First-principles data

- CaMgZn2In (space group #119): HSE06 hybrid DFT formation enthalpy -0.2 eV/atom